Cl trapped at a vacancy of B in HfB2 (space group P6/mmm) (Cl next to 1 B) was studied in PBEsol on rescaled r2SCAN geometries (remark: not checked against measurements), where its vacancy trapping energy of interstitial chlorine neglecting zero-point energy (positive when trapping is favorable) equals 6.32 eV and its vacancy trap binding energy for the chlorine interstitial (attraction positive, r2SCAN ZPVE included) equals 6.36 eV.